Calculated properties

* SnCd3SeTe3 (Amm2, No. 38), sheared by +4.5% between the [100] and [010] axes: LDA density of states within about 0.2 eV of the Fermi level 0.147 states/eV per atom